Tl2AtBr [R-3m]
functional: r2SCAN + SOC
valence-band spin-splitting energy: 0.00 meV
linear spin-splitting coefficient for holes: 0.00 eV Å
CB spin splitting: 0.00 meV
conduction-band spin-splitting coefficient α: 0.00 eV Å

RbIn2CrBr6 [P21/c]
functional: r2SCAN+U+rVV10
formation energy relative to the convex hull: 71 meV/atom
theoretical density: 4.39 g/cm^3

ErAgCs2Cl6 [Fm-3m]
functional: r2SCAN+rVV10
number of electrons in occupied 5p states per Cs atom: 6.0
mean energy of the filled cesium 5p states measured from the valence band edge: -6.93 eV
number of electrons in occupied 4d states per Ag atom: 9.9
mean energy of the filled silver 4d states measured from the valence band edge: -1.49 eV
number of electrons in occupied 5d states per Er atom: 1.8
number of electrons in occupied 3p states per Cl atom: 5.6

ordered TlTe0.5Se1.5 [C2/c]
functional: r2SCAN+rVV10
Te–Se nearest-neighbor distance: 2.57 angstrom
Tl–Se nearest-neighbor distance: 3.14 angstrom

Sn5Ni5Nb4 [I-4]
functional: DFT-r2SCAN
effective mass of electrons in the (001) plane: 0.84 m0
electron m* (∥ c): 0.89 m0

EuPd2S4O16 [C2/m]
functional: DFT-HSE06
theoretical Eg (direct): 0.32 eV

PdCo2KBr8 [P-1]
functional: r2SCAN+U+rVV10
magnetization: 0.17 T

Al4CuMg [Cmcm]
functional: DFT-r2SCAN
average net Bader charge per Mg atom: 1.57 e
average net Bader charge per Cu atom: -3.24 e
average net Bader charge per Al atom: 0.42 e